DFT results

compound  symmetry  system  functional  remark  energy of substitution [eV]
Na2MnSnO4  P2/m  Al substituting for Mn, 1 in 4  HSE06  doubtful: it includes the strain energy of another functional's geometry  -1.1
Cu2HgSnSeTe3  Cm  As substituting for Se, 1 in 4  LDA  doubtful: it includes the strain energy of another functional's geometry  0.7
PtAl₅  No. 140  Au substituting for Pt, 1 out of 4  PBEsol  -  1.8
PtSSe  No. 164  In substituting for Pt, 1 out of 8  rev-vdW-DF2  -  0.0
Ba4Ta2O9  P63/m  Bi substituting for Ba (site 3 of 3), 1 in 8  PBEsol  -  5.3
RuAl₂  No. 139  Rh substituting for Al, 1 out of 18  r2SCAN+rVV10  -  0.7
HfFe₄Al  No. 216  Zr substituting for Hf, 1 out of 4  r2SCAN+rVV10  -  0.0
Hf₃TaN₄  No. 25  Zr substituting for Hf (site 2 of 3), 1 out of 12  HSE06  -  -0.2
LiP  No. 14  Te substituting for P (4-fold site), 1 out of 32  HSE06  doubtful: it includes the strain energy of another functional's geometry  1.3
HfZr₂TiSi₈  No. 38  W substituting for Zr, 1 out of 8  r2SCAN+SOC  doubtful: it includes the strain energy of another functional's geometry  2.8
Na₂AgSbCl₆  No. 146  Mg substituting for Ag, 1 out of 4  MACE-MPA-0 (machine-learned potential)  -  -2.4
rocksalt InTe  -  Lu substituting for In, 1 out of 16  HSE06  -  -2.4
Y₂Pt₉Sb  No. 123  Ti substituting for Y, 1 out of 4  HSE06  doubtful: it includes the strain energy of another functional's geometry  0.7
Pb₆Se₅Te  No. 47  Br substituting for Se (site 2 of 3), 1 out of 20  r2SCAN  doubtful: the k-mesh, or the interpolation on it, may be too coarse  -0.3
HfTa₂Nb₂C₅  No. 166  Zr substituting for Ta, 1 out of 8  SevenNet-l3i5 (machine-learned potential)  -  -0.7
PtPd₂Al  No. 69  Pb substituting for Al, 1 out of 8  PET-OMat-S (machine-learned potential)  -  2.3